First-principles data

formula  space group  lab value  theory  remark  result
La6Mg22Al  Fm-3m  -  r2SCAN  -  highest phonon frequency 303 cm-1; mean phonon frequency 162 cm-1; Debye temperature of the mean phonon frequency 311 K; widest phonon gap 18 cm-1; zero point energy 30.1 meV/atom; isochoric specific heat at 298 K 0.489 J/(g K)
K2WO4  C2/m  -  r2SCAN  -  highest phonon frequency 943 cm-1
Li2WO4-IV  C2/c  Li2WO4 (phase not stated): Debye temperature 172 K (powder, 77 to 470 K, effective value from W recoil-free fraction, 183W Mössbauer recoil-free fraction)  r2SCAN  -  highest phonon frequency 935 cm-1; highest longitudinal phonon frequency at gamma 935 cm-1; mean phonon frequency 396 cm-1; Debye temperature of the mean phonon frequency 760 K; widest phonon gap 40 cm-1; zero point energy 73.7 meV/atom
GeSi64  P-43m  -  r2SCAN  -  highest phonon frequency 504 cm-1; mean phonon frequency 323 cm-1; Debye temperature of the mean phonon frequency 619 K; widest phonon gap 0 cm-1; zero point energy 60.0 meV/atom; isochoric specific heat at 298 K 0.696 J/(g K)
MnGeS3  P2_1/c  -  r2SCAN+rVV10  -  highest phonon frequency 446 cm-1; mean phonon frequency 219 cm-1; Debye temperature of the mean phonon frequency 420 K; widest phonon gap 45 cm-1; zero point energy 40.7 meV/atom; isochoric specific heat at 298 K 0.498 J/(g K)
InGa7N8  Cm  -  r2SCAN  -  highest phonon frequency 725 cm-1; highest longitudinal phonon frequency at gamma 725 cm-1; mean phonon frequency 407 cm-1; Debye temperature of the mean phonon frequency 781 K; widest phonon gap 184 cm-1; zero point energy 75.7 meV/atom
Ag4TiTe4  I-42m  -  r2SCAN+rVV10  -  highest phonon frequency 261 cm-1; highest longitudinal phonon frequency at gamma 255 cm-1; mean phonon frequency 114 cm-1; Debye temperature of the mean phonon frequency 218 K; widest phonon gap 79 cm-1; zero point energy 21.1 meV/atom
Ba2TiO3(TeO3)  R3  -  r2SCAN  -  highest phonon frequency 794 cm-1; highest longitudinal phonon frequency at gamma 794 cm-1; mean phonon frequency 273 cm-1; Debye temperature of the mean phonon frequency 523 K; widest phonon gap 44 cm-1; zero point energy 50.7 meV/atom
inverse spinel magnesium orthostannate  Imma  -  r2SCAN  -  highest phonon frequency 724 cm-1; highest longitudinal phonon frequency at gamma 724 cm-1; mean phonon frequency 389 cm-1; Debye temperature of the mean phonon frequency 746 K; widest phonon gap 0 cm-1; zero point energy 72.3 meV/atom
Pd  Fm-3m  Debye temperature 275 K (fcc, calorimetric, approximate)  r2SCAN  -  highest phonon frequency 221 cm-1; mean phonon frequency 140 cm-1; Debye temperature of the mean phonon frequency 268 K; widest phonon gap 0 cm-1; zero point energy 26.0 meV/atom; isochoric specific heat at 298 K 0.225 J/(g K)
Rb2P2S6  Immm  -  r2SCAN+rVV10  -  highest phonon frequency 693 cm-1; highest longitudinal phonon frequency at gamma 693 cm-1; mean phonon frequency 233 cm-1; Debye temperature of the mean phonon frequency 447 K; widest phonon gap 103 cm-1; zero point energy 43.3 meV/atom
NiS6F2  C2/m  -  r2SCAN+rVV10  -  highest phonon frequency 647 cm-1; highest longitudinal phonon frequency at gamma 647 cm-1; mean phonon frequency 260 cm-1; Debye temperature of the mean phonon frequency 499 K; widest phonon gap 79 cm-1; zero point energy 48.4 meV/atom
MnPtPaO6  C2/c  -  r2SCAN  -  highest phonon frequency 650 cm-1; highest longitudinal phonon frequency at gamma 638 cm-1; mean phonon frequency 351 cm-1; Debye temperature of the mean phonon frequency 674 K; widest phonon gap 20 cm-1; zero point energy 65.3 meV/atom
Mg31ZnO32  Pm-3m  -  r2SCAN  -  highest phonon frequency 715 cm-1; highest longitudinal phonon frequency at gamma 715 cm-1; mean phonon frequency 398 cm-1; Debye temperature of the mean phonon frequency 763 K; widest phonon gap 0 cm-1; zero point energy 73.9 meV/atom
Zr(PO4)F  C2/c  -  r2SCAN  -  highest phonon frequency 1211 cm-1; highest longitudinal phonon frequency at gamma 1210 cm-1; mean phonon frequency 456 cm-1; Debye temperature of the mean phonon frequency 875 K; widest phonon gap 331 cm-1; zero point energy 84.8 meV/atom
BaS4O13  C2/c  -  r2SCAN  -  highest phonon frequency 1440 cm-1; highest longitudinal phonon frequency at gamma 1440 cm-1; mean phonon frequency 517 cm-1; Debye temperature of the mean phonon frequency 991 K; widest phonon gap 123 cm-1; zero point energy 96.1 meV/atom
Mn (manganese metal)  P4_132  Debye temperature 330 K (β, resistivity, from data between one third of the Debye temperature and the Debye temperature)  r2SCAN  -  highest phonon frequency 304 cm-1; mean phonon frequency 184 cm-1; Debye temperature of the mean phonon frequency 354 K; widest phonon gap 26 cm-1; zero point energy 34.3 meV/atom; isochoric specific heat at 298 K 0.423 J/(g K)
Cu3Nb(PO4)4  Pm  -  r2SCAN  has imaginary modes; may be too low, without LO-TO splitting  highest phonon frequency 1233 cm-1
MgFeCrO4  Imma  -  r2SCAN+U  -  highest phonon frequency 686 cm-1; highest longitudinal phonon frequency at gamma 674 cm-1; mean phonon frequency 395 cm-1; Debye temperature of the mean phonon frequency 757 K; widest phonon gap 15 cm-1; zero point energy 73.4 meV/atom
BaSr2Ca2F10  I4/mmm  -  r2SCAN  -  highest phonon frequency 425 cm-1; highest longitudinal phonon frequency at gamma 425 cm-1; mean phonon frequency 222 cm-1; Debye temperature of the mean phonon frequency 425 K; widest phonon gap 0 cm-1; zero point energy 41.2 meV/atom
orthorhombic diarsenic pentoxide  -  Debye temperature 240 K (calorimetric)  r2SCAN  -  highest phonon frequency 968 cm-1; highest longitudinal phonon frequency at gamma 968 cm-1; mean phonon frequency 452 cm-1; Debye temperature of the mean phonon frequency 867 K; widest phonon gap 67 cm-1; zero point energy 84.0 meV/atom
SrScRuO6  P312  -  r2SCAN  may be too low, without LO-TO splitting  highest phonon frequency 723 cm-1
FeCo2B  Pnma  -  r2SCAN  -  highest phonon frequency 633 cm-1; mean phonon frequency 293 cm-1; Debye temperature of the mean phonon frequency 561 K; widest phonon gap 124 cm-1; zero point energy 54.4 meV/atom; isochoric specific heat at 298 K 0.450 J/(g K)
TiGe2 (titanium digermanide)  P6_222  -  r2SCAN  -  highest phonon frequency 300 cm-1; mean phonon frequency 181 cm-1; Debye temperature of the mean phonon frequency 347 K; widest phonon gap 0 cm-1; zero point energy 33.6 meV/atom; isochoric specific heat at 298 K 0.362 J/(g K)